We ran RPBE on r2SCAN geometries on one impact of a neutral 5 eV Cl atom on p(2×2)-reconstructed Si(100) (initially bare, buckled dimers) after an uptake of 13.5 F atoms nm⁻² (along the surface normal, aiming point 0.1 Å from the uppermost Si atom, trajectory missing F 0.8 Å above the top by 1.30 Å and F 0.6 Å above the top by 1.50 Å, 0 K slab, at the instant of maximum force on the projectile) (remark: not checked against measurements; one trajectory, not a mean) and found that its potential energy referenced to the undisturbed surface and a distant projectile is 1.90 eV.